- third transition state in the aqueous oxidation of the Si-Si bond of SiHF2-SiH3 (a cluster model of silicon) by HO2⁻, 3 further explicit waters, etchant at 1 mol/L, multistep oxidation; at this point: Si-O forms and Si-O breaks: ωB97M-V/SMD//B3LYP-D4 (remark: the vibrations don't confirm a saddle) Si-Si Wiberg bond order (bond to the leaving group) 0.93, intrinsic atomic orbital charge on the central Si 1.28 e, intrinsic atomic orbital charge on the leaving Si 0.45 e, Si-O Wiberg bond order (forming bond) 0.07
- Lu-doped wurtzite GaN with Lu on 8.33% of cation sites, film orientation (0001), -3% biaxial strain, Ga₄₄Lu₄N₄₈ simulation cell, one quasi-random structure: DFT (LDA) (remark: not checked against measurements) static permittivity perpendicular to c (at fixed strain) 9.44, static permittivity along c (at fixed strain) 10.73
- Xe–Bi pair (neutral atoms, isolated), ΔE = E_pair − ΣE_atom, lowest electronic state identified: scalar-relativistic r²SCAN (remark: not checked against measurements; lacks spin-orbit coupling, which matters here) interaction energy (3.25 Å apart) 0.381 eV, interaction energy (3.5 Å apart) 0.163 eV, interaction energy (3.75 Å apart) 0.060 eV, interaction energy (4 Å apart) 0.014 eV
- wet-etch step in which HF and H₃O⁺ in water jointly break the Ga-N bond of the GaN cluster model Ga(OH)₂(H₂O)-NHGa(OH)₂(H₂O), route starting with metal binding of the new group, in 1 M pre-associated etchant with 3 extra explicit solvent waters: r²SCAN-D4/SMD//B3LYP-D4 (remark: this method missed its lab check; includes the metal's uptake of water; the metal may hold too few waters; forms with a further bridge, which can be much lower, were left out) Gibbs energy of the reactant complex relative to the separated reactants (25 °C) -38.0 kJ/mol, Gibbs energy of the first transition state relative to the separated reactants (Ga-F forms, 25 °C) -12.7 kJ/mol, Gibbs energy of the intermediate relative to the separated reactants (with the bond whole and a new group other than water on the metal, 25 °C) -64.1 kJ/mol, Gibbs energy of the second transition state relative to the separated reactants (Ga-N breaks, 25 °C) 13.4 kJ/mol, Gibbs energy of the product complex relative to the separated reactants (25 °C) -74.1 kJ/mol
- monoclinic hafnium oxide (space group P2₁/c), Sr_Hf, charge -2, atom: O with 2 Hf at 1.95 to 2.04 Å and 1 Sr at 2.29 Å, 2.3 Å from the defect: DFT-r2SCAN Bader charge of O (ground state) -1.28 e, change in the Bader charge of O (from the perfect crystal) 0.01 e
- reaction CN* → C* + N* on Si-terminated ZrSi2(021) (axes c < a < b): RPBE//rev-vdW-DF2 (remark: not checked against measurements) reaction energy (each species adsorbed separately) -0.61 eV
- gaseous GaH3⁺, doublet, in loosely held pieces, cation of: gallium trihydride: ωB97X-D3(BJ) harmonic wavenumber (mode 1 of 6 in ascending order) 291 cm-1, harmonic wavenumber (mode 2 of 6 in ascending order) 507 cm-1, harmonic wavenumber (mode 3 of 6 in ascending order) 670 cm-1, harmonic wavenumber (mode 4 of 6 in ascending order) 698 cm-1, harmonic wavenumber (mode 5 of 6 in ascending order) 2134 cm-1, harmonic wavenumber (mode 6 of 6 in ascending order) 2200 cm-1
- amorphous In-Ga mixed oxide with a molar In-to-Ga ratio of 1:1, O atom (bonded to 3 In and 1 Ga at 1.95 to 2.39 Å), pristine structure from quench run 2: r²SCAN with semicore states (remark: such values missed their lab check; a learned potential made the glass) quadrupole coupling C_Q of ¹⁷O 3.00 MHz
- H₃PO₄-mediated Si–O bond hydrolysis in Si(OSiH₃)F₂–OSiH₃ (SiO₂ cluster model) in water, plus 3 explicit H2O, etchant conc. 1 M, proceeding associatively: ωB97M-V/C-PCM//B3LYP-D4 (remark: this method missed its lab check; in ωB97M-V/SMD it lies below a neighboring minimum, so is no barrier from that side) Gibbs energy of the second transition state relative to the separated reactants (H transfer, 25 °C) 53.1 kJ/mol, Gibbs energy of the third transition state relative to the separated reactants (H transfer, 25 °C) 45.4 kJ/mol, Gibbs energy of the fourth transition state relative to the separated reactants (Si-O breaks, 25 °C) 59.0 kJ/mol
- coincidence interface of tetragonal WSi2(110) with Ti-terminated TiN(111), coincidence-site match of 4:9 surface cells, θ = 0.2°, TiN strain 1.2%, 0.4%: DFT-PBEsol (remark: not checked against measurements; an idealized interface) work of cleaving inside the WSi2, leaving its interfacial layer attached 4.66 J/m²
- N on O's site in amorphous In-Zn oxide (In:Zn = 2:1), at an O site originally bonded to Zn at 1.87 Å, In at 2.04 Å, Zn at 2.05 Å: DFT-HSE06 (remark: a learned potential made the glass; not checked against measurements, and a related check on crystals missed; one site in one model) transition level above valence band (+1/-1) 1.67 eV
- SiF₂N(CH₃)₂/Mo₃Si(110) (Si-terminated): optB88-vdW//rev-vdW-DF2 (remark: the same calculation in rev-vdW-DF2 missed its lab check) formation energy (against CH4(g), NH3(g), SiH4(g), HF(g) and H2(g)) -2.89 eV